When Rb2UO4 [I4/mmm] is calculated with r²SCAN+rVV10, the cell volume per atom is 19 Å³/atom.

We ran r²SCANh on Ag47InS24 [P2/m] and found that its cell volume per atom is 21 Å³/atom.

We ran r²SCANh on UW4Te11O48 [P-1] and found that its cell volume per atom is 12 Å³/atom.

When BiInF8 [No. 2] is calculated with HSE06+D3, the cell volume per atom is 16 Å³/atom.

We ran r2SCAN on HoNi4Tl [No. 216] and found that its cell volume per atom is 14 Å³/atom.

We ran r2SCAN on Mg10Cu9Si2 [No. 42] and found that its cell volume per atom is 15 Å³/atom.

When Sn3Sb2O8F2 [No. 14] is calculated with HSE06+D3, the cell volume per atom is 13 Å³/atom.

We ran r2SCAN on Ni8SnP24 [No. 200] and found that its cell volume per atom is 15 Å³/atom.